Computed values

r2SCAN meta-GGA gives C substituting for O (site 3 of 8) in SiO2 in P1 (1 in 32) a theoretical gap between filled and empty levels of 3.163 eV.
PBE0 gives a S-for-O substitution (SO) in IrCa₄O₆ in R-3c, No. 167 (1 out of 24) a theoretical gap between filled and empty levels of 2.022 eV, a net spin moment of the cell of 4 μB and a largest spin moment on one atom of 0.592 μB.